First-principles data

Within r2SCAN, Na3NiF6 (P21/c) (remark: the magnetic order is undecided) is found to have a largest local moment of 0.84 Bohr magnetons, a magnetic polarization J of 0.10 T and an energy change from FM to the most stable non-FM ordering of 0.0 meV per magnetic atom.
MoSn3O6 (Pc) was studied in r²SCAN+rVV10, where its V/N equals 13.6 Å³ per atom.
Within r²SCAN+U, Fe3K4BO8 (Cc) is found to have a mass density of 3.40 g/cm3 and a ΔE vs. competing phases of 97 meV atom⁻¹.
Within r2SCAN, Ag2LaBa2 (Pmma) is found to have a heat of formation of -0.20 eV/atom.
Within r2SCAN, the (0001) surface of TiNb3S6 (P6322) is found to have an electron work function of 3.21 eV.
MnCoB2 (Pmc21) was studied in r2SCAN, where its elastic shear modulus equals 155 GPa and its E equals 387 GPa.
PtCa2P4 (P2_1/c) was studied in r2SCAN, where its heat of formation equals -1.04 eV/atom.
sodium hexafluoroniobate(V) (Fm-3m) was studied in r2SCAN, where its mass density equals 2.62 g/cm3, its ΔE vs. competing phases equals -47 meV atom⁻¹ and its cohesive energy per atom equals 4.96 eV/atom.
Os3Cu3CaLiO12 (R-3) was studied in r²SCAN+U, where its mass density equals 7.99 g/cm3 and its total density of states (TDOS) at E_F equals 0.037 per eV per atom.
Within r²SCAN+U, PdNiF4 (Pmn2_1) is found to have a heat of formation of -1.85 eV/atom.
NiLuO2 (C2/m) was studied in r²SCAN+U, where its V/N equals 14.6 Å³ per atom.
ZnScPS (P3m1) was studied in r²SCAN+rVV10, where its calculated band gap equals 0.80 eV.